Simulation summary

- LiAlSn2Sb4 in I-4: r2SCAN+rVV10 theoretical Kane energy of the transition across the least direct gap 3.81 eV
- monoclinic NbOBr2 in P2, gap: HSE06, wavelength: 589, thickness: 500: r²SCAN theoretical Kane energy of the transition across the least direct gap 0.00 eV
- Ba2CdI3Br3 in P31m, gap: HSE06, wavelength: 589, thickness: 500: r2SCAN+rVV10 theoretical Kane energy of the transition across the least direct gap 0.76 eV
- LiSrSb in Pnma, gap: HSE06, wavelength: 589, thickness: 500: r2SCAN+rVV10 theoretical Kane energy of the transition across the least direct gap 0.00 eV
- orthorhombic NaIn3Se3 in Pnnm: r2SCAN+rVV10 theoretical Kane energy of the transition across the least direct gap 0.00 eV
- monoclinic SnGeSe2 in Cm: r²SCAN theoretical Kane energy of the transition across the least direct gap 1.12 eV
- MoSi2P2Te2 in P-6m2: r2SCAN+rVV10 theoretical Kane energy of the transition across the least direct gap 0.13 eV
- RbGeI3 in R3c: r2SCAN+rVV10 theoretical Kane energy of the transition across the least direct gap 2.97 eV, theoretical height of the onset of absorption above the band gap 0.14 eV
- orthorhombic LiBaYTe3 in Cmcm, gap: HSE06, wavelength: 589, thickness: 500: r²SCAN theoretical Kane energy of the transition across the least direct gap 0.07 eV
- trigonal Mg3SnI6Cl2 in P-3m1: r2SCAN+rVV10 theoretical Kane energy of the transition across the least direct gap 2.04 eV
- hexagonal Na3Nb3O6(BO3)2 in P-62m: r²SCAN theoretical Kane energy of the transition across the least direct gap 0.22 eV
- trigonal Ge2As2Te5 in P-3m1: r2SCAN+rVV10 theoretical Kane energy of the transition across the least direct gap 3.22 eV, theoretical height of the onset of absorption above the band gap 0.16 eV
- rhombohedral InGa3Se4 in R3m: r2SCAN+rVV10 theoretical Kane energy of the transition across the least direct gap 2.73 eV
- Rb3KTe4 in P-6m2: r²SCAN theoretical Kane energy of the transition across the least direct gap 0.00 eV
- Hg2W2O7 in P-1: r²SCAN theoretical Kane energy of the transition across the least direct gap 1.77 eV
- tetragonal GeTe2 in I-42d: r2SCAN+rVV10 theoretical Kane energy of the transition across the least direct gap 0.00 eV, theoretical height of the onset of absorption above the band gap 0.94 eV
- rhombohedral Mg2CdMoO6 in R3: r²SCAN theoretical Kane energy of the transition across the least direct gap 0.05 eV
- cubic BaSrCaSeO6 in F-43m: r²SCAN theoretical Kane energy of the transition across the least direct gap 0.00 eV
- trigonal Li2CuNbS4 in P3_1: r²SCAN theoretical Kane energy of the transition across the least direct gap 0.01 eV
- hexagonal WSi2P4 in P6_3/mmc: r2SCAN+rVV10 theoretical Kane energy of the transition across the least direct gap 2.02 eV
- monoclinic MgMo2O7 in P2_1/c: r²SCAN theoretical Kane energy of the transition across the least direct gap 0.05 eV
- Na4CdP2 in R-3m: r2SCAN+rVV10 theoretical Kane energy of the transition across the least direct gap 0.00 eV
- orthorhombic Rb2CdTiSe4 in Fddd: r²SCAN theoretical Kane energy of the transition across the least direct gap 0.00 eV
- rhombohedral InAlSe2 in R3m: r2SCAN+rVV10 theoretical Kane energy of the transition across the least direct gap 2.85 eV, theoretical height of the onset of absorption above the band gap 0.48 eV